TaHfAsP (P6_3mc, No. 186) was studied in vdW-DF3-opt1, where its density of electronic states g(E) within roughly 0.2 eV on either side of the Fermi level equals 0.402 states/eV per atom.
antiperovskite La3CSn was studied in r2SCAN+D3(BJ), where its density of electronic states g(E) within roughly 0.2 eV on either side of the Fermi level equals 0.480 states/eV per atom.
Within rSCAN, TiS (P63/mmc) is found to have a density of electronic states g(E) within roughly 0.2 eV on either side of the Fermi level of 0.629 states/eV per atom and a ⟨v_F⟩ of 2.696 10⁵ m/s.
Within AM05, NbTiO4 (I-4m2, No. 119) is found to have a density of electronic states g(E) within roughly 0.2 eV on either side of the Fermi level of 0.649 states/eV per atom, a spin polarisation near the Fermi level of 54.56 % and a largest local spin magnetic moment μ_spin of 0.407 μ_B.